Computed values

Q: What does PET-OMAD-S (machine-learned potential) give for Li₂CdSiTe₂Se₂ in C2, no. 5?
A: The bulk modulus is 29 GPa.